Simulation summary

We ran DFT-r2SCAN on ordered Cs2Hg1.5Zn1.5SiSe6 [C2/c, monoclinic] (temperature: 300) and found that its maximum directional lattice thermal conductivity at 300 K from the Boltzmann transport equation with r2SCAN is 0.37 W m⁻¹ K⁻¹, its r2SCAN-BTE orientationally averaged lattice thermal conductivity at 300 K in the isotopically pure limit is 0.33 W m⁻¹ K⁻¹, its proportion of heat-carrying phonon scattering due to four-phonon interactions in an r2SCAN BTE calculation at 300 K is 19.7 %, its r2SCAN BTE mean free path Λ50 at 50% thermal conductivity accumulation at 300 K is 29.4 nm, its r2SCAN-BTE κl ∥ a at 300 K is 0.37 W m⁻¹ K⁻¹ and its κ_lat,b (300 K, BTE, r2SCAN) is 0.36 W m⁻¹ K⁻¹.
We ran DFT-r2SCAN on ScNb3O6 [P6322, hexagonal] (temperature: 300) and found that its maximum directional lattice thermal conductivity at 300 K from the Boltzmann transport equation with r2SCAN is 33.37 W m⁻¹ K⁻¹, its r2SCAN-BTE orientationally averaged lattice thermal conductivity at 300 K in the isotopically pure limit is 26.15 W m⁻¹ K⁻¹, its proportion of heat-carrying phonon scattering due to four-phonon interactions in an r2SCAN BTE calculation at 300 K is 2.2 %, its r2SCAN BTE mean free path Λ50 at 50% thermal conductivity accumulation at 300 K is 67.4 nm, its r2SCAN-BTE κl ∥ a at 300 K is 33.37 W m⁻¹ K⁻¹ and its κ_lat,b (300 K, BTE, r2SCAN) is 33.37 W m⁻¹ K⁻¹.
When ordered PtSe1.5S0.5 [P-3m1, trigonal] (temperature: 300) is calculated with r2SCAN+rVV10, the maximum directional lattice thermal conductivity at 300 K from the Boltzmann transport equation with r2SCAN is 64.93 W m⁻¹ K⁻¹, the r2SCAN-BTE orientationally averaged lattice thermal conductivity at 300 K in the isotopically pure limit is 45.92 W m⁻¹ K⁻¹, the proportion of heat-carrying phonon scattering due to four-phonon interactions in an r2SCAN BTE calculation at 300 K is 4.2 %, the r2SCAN BTE mean free path Λ50 at 50% thermal conductivity accumulation at 300 K is 129.0 nm, the r2SCAN-BTE κl ∥ a at 300 K is 64.93 W m⁻¹ K⁻¹ and the κ_lat,b (300 K, BTE, r2SCAN) is 64.93 W m⁻¹ K⁻¹.
We ran DFT-r2SCAN on AcPaO4 [R-3m] (temperature: 300) and found that its maximum directional lattice thermal conductivity at 300 K from the Boltzmann transport equation with r2SCAN is 9.13 W m⁻¹ K⁻¹, its r2SCAN-BTE orientationally averaged lattice thermal conductivity at 300 K in the isotopically pure limit is 7.19 W m⁻¹ K⁻¹, its proportion of heat-carrying phonon scattering due to four-phonon interactions in an r2SCAN BTE calculation at 300 K is 5.4 %, its r2SCAN BTE mean free path Λ50 at 50% thermal conductivity accumulation at 300 K is 27.0 nm, its r2SCAN-BTE κl ∥ a at 300 K is 6.21 W m⁻¹ K⁻¹ and its κ_lat,b (300 K, BTE, r2SCAN) is 6.21 W m⁻¹ K⁻¹.
We ran r2SCAN+rVV10 on LiBaN [Pca21, orthorhombic] (temperature: 300) and found that its maximum directional lattice thermal conductivity at 300 K from the Boltzmann transport equation with r2SCAN is 5.40 W m⁻¹ K⁻¹, its r2SCAN-BTE orientationally averaged lattice thermal conductivity at 300 K in the isotopically pure limit is 2.75 W m⁻¹ K⁻¹, its proportion of heat-carrying phonon scattering due to four-phonon interactions in an r2SCAN BTE calculation at 300 K is 7.0 %, its r2SCAN BTE mean free path Λ50 at 50% thermal conductivity accumulation at 300 K is 7.1 nm, its r2SCAN-BTE κl ∥ a at 300 K is 1.27 W m⁻¹ K⁻¹ and its κ_lat,b (300 K, BTE, r2SCAN) is 5.40 W m⁻¹ K⁻¹.
We ran DFT-r2SCAN on Na2CaCrRe2B6P12 [Cm] (temperature: 300) and found that its maximum directional lattice thermal conductivity at 300 K from the Boltzmann transport equation with r2SCAN is 23.47 W m⁻¹ K⁻¹, its r2SCAN-BTE orientationally averaged lattice thermal conductivity at 300 K in the isotopically pure limit is 16.94 W m⁻¹ K⁻¹, its proportion of heat-carrying phonon scattering due to four-phonon interactions in an r2SCAN BTE calculation at 300 K is 3.9 %, its r2SCAN BTE mean free path Λ50 at 50% thermal conductivity accumulation at 300 K is 86.1 nm, its r2SCAN-BTE κl ∥ a at 300 K is 23.47 W m⁻¹ K⁻¹ and its κ_lat,b (300 K, BTE, r2SCAN) is 21.91 W m⁻¹ K⁻¹.
We ran DFT-r2SCAN on AgCuSiTe3 [Cc, monoclinic] (temperature: 300) and found that its maximum directional lattice thermal conductivity at 300 K from the Boltzmann transport equation with r2SCAN is 1.79 W m⁻¹ K⁻¹, its r2SCAN-BTE orientationally averaged lattice thermal conductivity at 300 K in the isotopically pure limit is 1.71 W m⁻¹ K⁻¹, its proportion of heat-carrying phonon scattering due to four-phonon interactions in an r2SCAN BTE calculation at 300 K is 18.6 %, its r2SCAN BTE mean free path Λ50 at 50% thermal conductivity accumulation at 300 K is 112.6 nm, its r2SCAN-BTE κl ∥ a at 300 K is 1.77 W m⁻¹ K⁻¹ and its κ_lat,b (300 K, BTE, r2SCAN) is 1.68 W m⁻¹ K⁻¹.
We ran DFT-r2SCAN on Sr3Hg3Sb4 [I-43d] (temperature: 300) and found that its maximum directional lattice thermal conductivity at 300 K from the Boltzmann transport equation with r2SCAN is 0.43 W m⁻¹ K⁻¹, its r2SCAN-BTE orientationally averaged lattice thermal conductivity at 300 K in the isotopically pure limit is 0.44 W m⁻¹ K⁻¹, its proportion of heat-carrying phonon scattering due to four-phonon interactions in an r2SCAN BTE calculation at 300 K is 22.3 %, its r2SCAN BTE mean free path Λ50 at 50% thermal conductivity accumulation at 300 K is 14.7 nm, its r2SCAN-BTE κl ∥ a at 300 K is 0.43 W m⁻¹ K⁻¹ and its κ_lat,b (300 K, BTE, r2SCAN) is 0.43 W m⁻¹ K⁻¹.
We ran DFT-r2SCAN on ordered Cu2Cd0.5Zn0.5O4 [I-4m2, tetragonal] and found that its maximum directional lattice thermal conductivity at 300 K from the Boltzmann transport equation with r2SCAN is 17.95 W m⁻¹ K⁻¹.
We ran r2SCAN+rVV10 on ZnBe3Se4 [Pmn21, orthorhombic] (temperature: 300) and found that its maximum directional lattice thermal conductivity at 300 K from the Boltzmann transport equation with r2SCAN is 25.85 W m⁻¹ K⁻¹, its r2SCAN-BTE orientationally averaged lattice thermal conductivity at 300 K in the isotopically pure limit is 26.75 W m⁻¹ K⁻¹, its proportion of heat-carrying phonon scattering due to four-phonon interactions in an r2SCAN BTE calculation at 300 K is 5.8 %, its r2SCAN BTE mean free path Λ50 at 50% thermal conductivity accumulation at 300 K is 246.4 nm, its r2SCAN-BTE κl ∥ a at 300 K is 23.23 W m⁻¹ K⁻¹ and its κ_lat,b (300 K, BTE, r2SCAN) is 21.99 W m⁻¹ K⁻¹.
When K2Hg2CdS4 [Pbcn] (temperature: 300) is calculated with r2SCAN+rVV10, the maximum directional lattice thermal conductivity at 300 K from the Boltzmann transport equation with r2SCAN is 1.11 W m⁻¹ K⁻¹, the r2SCAN-BTE orientationally averaged lattice thermal conductivity at 300 K in the isotopically pure limit is 0.90 W m⁻¹ K⁻¹, the proportion of heat-carrying phonon scattering due to four-phonon interactions in an r2SCAN BTE calculation at 300 K is 16.6 %, the r2SCAN BTE mean free path Λ50 at 50% thermal conductivity accumulation at 300 K is 14.0 nm, the r2SCAN-BTE κl ∥ a at 300 K is 0.92 W m⁻¹ K⁻¹ and the κ_lat,b (300 K, BTE, r2SCAN) is 1.11 W m⁻¹ K⁻¹.
We ran DFT-r2SCAN on Al6TeO12 [C2/m] and found that its maximum directional lattice thermal conductivity at 300 K from the Boltzmann transport equation with r2SCAN is 15.27 W m⁻¹ K⁻¹.
We ran DFT-r2SCAN on PdPtS2 [Pmna, orthorhombic] (temperature: 300) and found that its maximum directional lattice thermal conductivity at 300 K from the Boltzmann transport equation with r2SCAN is 43.05 W m⁻¹ K⁻¹, its r2SCAN-BTE orientationally averaged lattice thermal conductivity at 300 K in the isotopically pure limit is 43.59 W m⁻¹ K⁻¹, its proportion of heat-carrying phonon scattering due to four-phonon interactions in an r2SCAN BTE calculation at 300 K is 13.0 %, its r2SCAN BTE mean free path Λ50 at 50% thermal conductivity accumulation at 300 K is 158.4 nm, its r2SCAN-BTE κl ∥ a at 300 K is 39.59 W m⁻¹ K⁻¹ and its κ_lat,b (300 K, BTE, r2SCAN) is 40.07 W m⁻¹ K⁻¹.
We ran DFT-r2SCAN on hafnium oxysulfide [P213, cubic] (temperature: 300) and found that its maximum directional lattice thermal conductivity at 300 K from the Boltzmann transport equation with r2SCAN is 9.09 W m⁻¹ K⁻¹, its r2SCAN-BTE orientationally averaged lattice thermal conductivity at 300 K in the isotopically pure limit is 9.18 W m⁻¹ K⁻¹, its proportion of heat-carrying phonon scattering due to four-phonon interactions in an r2SCAN BTE calculation at 300 K is 2.6 %, its r2SCAN BTE mean free path Λ50 at 50% thermal conductivity accumulation at 300 K is 55.6 nm, its r2SCAN-BTE κl ∥ a at 300 K is 9.09 W m⁻¹ K⁻¹ and its κ_lat,b (300 K, BTE, r2SCAN) is 9.09 W m⁻¹ K⁻¹.
We ran r2SCAN+rVV10 on BiCuSe2 [Pnma] (temperature: 300) and found that its maximum directional lattice thermal conductivity at 300 K from the Boltzmann transport equation with r2SCAN is 2.25 W m⁻¹ K⁻¹, its r2SCAN-BTE orientationally averaged lattice thermal conductivity at 300 K in the isotopically pure limit is 1.54 W m⁻¹ K⁻¹, its proportion of heat-carrying phonon scattering due to four-phonon interactions in an r2SCAN BTE calculation at 300 K is 16.8 %, its r2SCAN BTE mean free path Λ50 at 50% thermal conductivity accumulation at 300 K is 48.7 nm, its r2SCAN-BTE κl ∥ a at 300 K is 1.55 W m⁻¹ K⁻¹ and its κ_lat,b (300 K, BTE, r2SCAN) is 2.25 W m⁻¹ K⁻¹.
When kesterite-type copper zinc germanium sulfide is calculated with DFT-r2SCAN, the maximum directional lattice thermal conductivity at 300 K from the Boltzmann transport equation with r2SCAN is 8.29 W m⁻¹ K⁻¹.
We ran DFT-r2SCAN on ThOs4Sb12 [Im-3] (temperature: 300) and found that its maximum directional lattice thermal conductivity at 300 K from the Boltzmann transport equation with r2SCAN is 0.87 W m⁻¹ K⁻¹, its r2SCAN-BTE orientationally averaged lattice thermal conductivity at 300 K in the isotopically pure limit is 0.90 W m⁻¹ K⁻¹, its 4-phonon to total scattering rate ratio τ_4ph⁻¹/τ_tot⁻¹ for heat-carrying modes at 300 K (r2SCAN) is 15 %, its r2SCAN BTE mean free path Λ50 at 50% thermal conductivity accumulation at 300 K is 3.1 nm, its r2SCAN-BTE κl ∥ a at 300 K is 0.87 W m⁻¹ K⁻¹ and its κ_lat,b (300 K, BTE, r2SCAN) is 0.87 W m⁻¹ K⁻¹.
When Zr2Co2SnTe [I-42d, tetragonal] (temperature: 300) is calculated with r2SCAN+rVV10, the maximum directional lattice thermal conductivity at 300 K from the Boltzmann transport equation with r2SCAN is 20.40 W m⁻¹ K⁻¹, the r2SCAN-BTE orientationally averaged lattice thermal conductivity at 300 K in the isotopically pure limit is 20.77 W m⁻¹ K⁻¹, the proportion of heat-carrying phonon scattering due to four-phonon interactions in an r2SCAN BTE calculation at 300 K is 4.0 %, the r2SCAN BTE mean free path Λ50 at 50% thermal conductivity accumulation at 300 K is 42.6 nm, the r2SCAN-BTE κl ∥ a at 300 K is 20.40 W m⁻¹ K⁻¹ and the κ_lat,b (300 K, BTE, r2SCAN) is 20.40 W m⁻¹ K⁻¹.
When cubic boron nitride (temperature: 300) is calculated with r2SCAN+rVV10, the maximum directional lattice thermal conductivity at 300 K from the Boltzmann transport equation with r2SCAN is 867.87 W m⁻¹ K⁻¹, the r2SCAN-BTE orientationally averaged lattice thermal conductivity at 300 K in the isotopically pure limit is 1913.15 W m⁻¹ K⁻¹, the proportion of heat-carrying phonon scattering due to four-phonon interactions in an r2SCAN BTE calculation at 300 K is 1.0 %, the r2SCAN BTE mean free path Λ50 at 50% thermal conductivity accumulation at 300 K is 324.8 nm, the r2SCAN-BTE κl ∥ a at 300 K is 867.87 W m⁻¹ K⁻¹ and the κ_lat,b (300 K, BTE, r2SCAN) is 867.87 W m⁻¹ K⁻¹. Experiment gives it a thermal conductivity of 740 W/(m K) (cubic, 296 K).
We ran DFT-r2SCAN on TiNb3O6 [R-3] (temperature: 300, grain: 50) and found that its maximum directional lattice thermal conductivity at 300 K from the Boltzmann transport equation with r2SCAN is 13.04 W m⁻¹ K⁻¹, its r2SCAN-BTE orientationally averaged lattice thermal conductivity at 300 K in the isotopically pure limit is 11.72 W m⁻¹ K⁻¹, its proportion of heat-carrying phonon scattering due to four-phonon interactions in an r2SCAN BTE calculation at 300 K is 2.7 %, its r2SCAN BTE mean free path Λ50 at 50% thermal conductivity accumulation at 300 K is 106.1 nm, its r2SCAN-BTE κl ∥ a at 300 K is 11.04 W m⁻¹ K⁻¹ and its κ_lat,b (300 K, BTE, r2SCAN) is 11.04 W m⁻¹ K⁻¹.
We ran DFT-r2SCAN on chalcopyrite cadmium germanium arsenide (temperature: 300, grain: 50) and found that its maximum directional lattice thermal conductivity at 300 K from the Boltzmann transport equation with r2SCAN is 7.42 W m⁻¹ K⁻¹, its r2SCAN-BTE orientationally averaged lattice thermal conductivity at 300 K in the isotopically pure limit is 7.41 W m⁻¹ K⁻¹, its proportion of heat-carrying phonon scattering due to four-phonon interactions in an r2SCAN BTE calculation at 300 K is 12.3 %, its r2SCAN BTE mean free path Λ50 at 50% thermal conductivity accumulation at 300 K is 247.7 nm, its r2SCAN-BTE κl ∥ a at 300 K is 7.28 W m⁻¹ K⁻¹ and its κ_lat,b (300 K, BTE, r2SCAN) is 7.28 W m⁻¹ K⁻¹. As measured, it has a thermal conductivity of 4.18 W/(m K) (single crystal, in the basal plane).
When ordered CdSe0.5S0.5 [P-4m2, tetragonal] (temperature: 300, grain: 50) is calculated with DFT-r2SCAN, the maximum directional lattice thermal conductivity at 300 K from the Boltzmann transport equation with r2SCAN is 8.70 W m⁻¹ K⁻¹, the r2SCAN-BTE orientationally averaged lattice thermal conductivity at 300 K in the isotopically pure limit is 8.82 W m⁻¹ K⁻¹, the proportion of heat-carrying phonon scattering due to four-phonon interactions in an r2SCAN BTE calculation at 300 K is 36.7 %, the r2SCAN BTE mean free path Λ50 at 50% thermal conductivity accumulation at 300 K is 212.3 nm, the r2SCAN-BTE κl ∥ a at 300 K is 8.70 W m⁻¹ K⁻¹ and the κ_lat,b (300 K, BTE, r2SCAN) is 8.70 W m⁻¹ K⁻¹.
We ran DFT-r2SCAN on double perovskite La2MgGeO6 and found that its maximum directional lattice thermal conductivity at 300 K from the Boltzmann transport equation with r2SCAN is 3.69 W m⁻¹ K⁻¹.
We ran DFT-r2SCAN on SnGe5Si4 [P21] and found that its maximum directional lattice thermal conductivity at 300 K from the Boltzmann transport equation with r2SCAN is 37.77 W m⁻¹ K⁻¹.
When CuAl2AsSe2 [I-4m2, tetragonal] is calculated with DFT-r2SCAN, the maximum directional lattice thermal conductivity at 300 K from the Boltzmann transport equation with r2SCAN is 10.04 W m⁻¹ K⁻¹ and the relative increase in r²SCAN κ_lat at T = 300 K on removing phonon-isotope scattering is 1.4 %.
When ZnBeO2 [I-42d] (temperature: 300, grain: 20) is calculated with DFT-r2SCAN, the maximum directional lattice thermal conductivity at 300 K from the Boltzmann transport equation with r2SCAN is 28.43 W m⁻¹ K⁻¹, the r2SCAN-BTE orientationally averaged lattice thermal conductivity at 300 K in the isotopically pure limit is 28.34 W m⁻¹ K⁻¹, the proportion of heat-carrying phonon scattering due to four-phonon interactions in an r2SCAN BTE calculation at 300 K is 4.1 %, the r2SCAN BTE mean free path Λ50 at 50% thermal conductivity accumulation at 300 K is 164.8 nm, the r2SCAN-BTE κl ∥ a at 300 K is 28.43 W m⁻¹ K⁻¹ and the κ_lat,b (300 K, BTE, r2SCAN) is 28.43 W m⁻¹ K⁻¹.
When WB6O12 [R-3, rhombohedral] (temperature: 300) is calculated with DFT-r2SCAN, the maximum directional lattice thermal conductivity at 300 K from the Boltzmann transport equation with r2SCAN is 3.52 W m⁻¹ K⁻¹, the r2SCAN-BTE orientationally averaged lattice thermal conductivity at 300 K in the isotopically pure limit is 2.12 W m⁻¹ K⁻¹, the proportion of heat-carrying phonon scattering due to four-phonon interactions in an r2SCAN BTE calculation at 300 K is 24.8 %, the r2SCAN BTE mean free path Λ50 at 50% thermal conductivity accumulation at 300 K is 2.7 nm, the r2SCAN-BTE κl ∥ a at 300 K is 1.35 W m⁻¹ K⁻¹ and the κ_lat,b (300 K, BTE, r2SCAN) is 1.35 W m⁻¹ K⁻¹.
When Y4NiRh3BiTe3 [R3m, rhombohedral] (temperature: 300) is calculated with r2SCAN+rVV10, the maximum directional lattice thermal conductivity at 300 K from the Boltzmann transport equation with r2SCAN is 4.01 W m⁻¹ K⁻¹, the r2SCAN-BTE orientationally averaged lattice thermal conductivity at 300 K in the isotopically pure limit is 3.95 W m⁻¹ K⁻¹, the proportion of heat-carrying phonon scattering due to four-phonon interactions in an r2SCAN BTE calculation at 300 K is 7.0 %, the r2SCAN BTE mean free path Λ50 at 50% thermal conductivity accumulation at 300 K is 26.6 nm, the r2SCAN-BTE κl ∥ a at 300 K is 3.87 W m⁻¹ K⁻¹ and the κ_lat,b (300 K, BTE, r2SCAN) is 3.87 W m⁻¹ K⁻¹.
When ordered PbZr0.25Ti0.75O3 [I4mm, tetragonal] is calculated with DFT-r2SCAN, the maximum directional lattice thermal conductivity at 300 K from the Boltzmann transport equation with r2SCAN is 2.37 W m⁻¹ K⁻¹.
We ran DFT-r2SCAN on Be3GeAs2Te2 [P-4m2, tetragonal] (temperature: 300) and found that its maximum directional lattice thermal conductivity at 300 K from the Boltzmann transport equation with r2SCAN is 53.47 W m⁻¹ K⁻¹, its r2SCAN-BTE orientationally averaged lattice thermal conductivity at 300 K in the isotopically pure limit is 55.41 W m⁻¹ K⁻¹, its proportion of heat-carrying phonon scattering due to four-phonon interactions in an r2SCAN BTE calculation at 300 K is 7.5 %, its r2SCAN BTE mean free path Λ50 at 50% thermal conductivity accumulation at 300 K is 139.1 nm, its r2SCAN-BTE κl ∥ a at 300 K is 53.47 W m⁻¹ K⁻¹ and its κ_lat,b (300 K, BTE, r2SCAN) is 53.47 W m⁻¹ K⁻¹.
We ran DFT-r2SCAN on Cu2ZnTiTe4 [P-42m, tetragonal] (temperature: 300) and found that its maximum directional lattice thermal conductivity at 300 K from the Boltzmann transport equation with r2SCAN is 5.05 W m⁻¹ K⁻¹, its r2SCAN-BTE orientationally averaged lattice thermal conductivity at 300 K in the isotopically pure limit is 5.16 W m⁻¹ K⁻¹, its proportion of heat-carrying phonon scattering due to four-phonon interactions in an r2SCAN BTE calculation at 300 K is 11.5 %, its r2SCAN BTE mean free path Λ50 at 50% thermal conductivity accumulation at 300 K is 88.5 nm, its r2SCAN-BTE κl ∥ a at 300 K is 5.05 W m⁻¹ K⁻¹ and its κ_lat,b (300 K, BTE, r2SCAN) is 5.05 W m⁻¹ K⁻¹.
We ran r2SCAN+rVV10 on CuAu-type In0.5Ga0.5As (temperature: 300) and found that its maximum directional lattice thermal conductivity at 300 K from the Boltzmann transport equation with r2SCAN is 21.86 W m⁻¹ K⁻¹, its r2SCAN-BTE orientationally averaged lattice thermal conductivity at 300 K in the isotopically pure limit is 21.06 W m⁻¹ K⁻¹, its proportion of heat-carrying phonon scattering due to four-phonon interactions in an r2SCAN BTE calculation at 300 K is 12.0 %, its r2SCAN BTE mean free path Λ50 at 50% thermal conductivity accumulation at 300 K is 229.8 nm, its r2SCAN-BTE κl ∥ a at 300 K is 21.86 W m⁻¹ K⁻¹ and its κ_lat,b (300 K, BTE, r2SCAN) is 21.86 W m⁻¹ K⁻¹. In experiments on In0.5Ga0.5As (alloy, F-43m), the thermal conductivity is 0.05 W/(cm K) (polycrystal, lattice part, minimum of the alloy series).